Calculated properties

Crystal & Space group & System & Method & Remark & Photon energy at which absorption reaches 1 per μm [eV] \\
\hline
wolframite-type MgWO4 & P2/c & gap: HSE06, wavelength: 589, thickness: 500 & r²SCAN+U with independent particles and HSE06's gap, where absorption reaches 1 per μm & by direct transitions alone, 0.07 eV above the indirect gap & 4.93 \\
Mg3FeO4 & C2/m, no. 12 & gap: HSE06, wavelength: 589, thickness: 500 & r²SCAN+U with independent particles and HSE06's gap, where absorption reaches 1 per μm & 1.53 eV above the gap & 4.42 \\
Tl3PaF8 & Pm-3m & gap: HSE06, wavelength: 589, thickness: 500 & r²SCAN with independent particles and HSE06's gap, where absorption reaches 1 per μm & - & 4.48 \\
barium zinc oxysulfide (BaZnOS) & Cmcm, no. 63 & gap: HSE06, wavelength: 589, thickness: 500 & r²SCAN with independent particles and HSE06's gap, where absorption reaches 1 per μm & by direct transitions alone, 0.63 eV above the indirect gap & 4.04 \\
Hg3ZnS4 & P-43m & gap: HSE06, wavelength: 589, thickness: 500 & r²SCAN+rVV10 with independent particles and HSE06's gap, where absorption reaches 1 per μm & - & 1.06 \\
CsSnSbTe3 & P2_1/m, no. 11 & gap: G0W0, wavelength: 589, thickness: 500 & r²SCAN+rVV10 with independent particles and G0W0's gap, where absorption reaches 1 per μm & by direct transitions alone, 0.07 eV above the indirect gap & 1.40 \\
YTi2O5 & Pmn2_1, no. 31 & gap: HSE06, wavelength: 589, thickness: 500 & r²SCAN+U with independent particles and HSE06's gap, where absorption reaches 1 per μm & by direct transitions alone, 0.37 eV above the indirect gap & 2.01 \\
LiZnP & F-43m & gap: HSE06, wavelength: 589, thickness: 500 & r²SCAN with independent particles and HSE06's gap, where absorption reaches 1 per μm & by direct transitions alone, 0.73 eV above the indirect gap & 2.62 \\
Ba5(BO3)3Br & C222_1, no. 20 & gap: HSE06, wavelength: 589, thickness: 500 & r²SCAN with independent particles and HSE06's gap, where absorption reaches 1 per μm & by direct transitions alone, 0.77 eV above the indirect gap & 6.18 \\
Hf15SiO32 & P1, no. 1 & gap: HSE06, wavelength: 589, thickness: 500 & r²SCAN with independent particles and HSE06's gap, where absorption reaches 1 per μm & - & 5.97 \\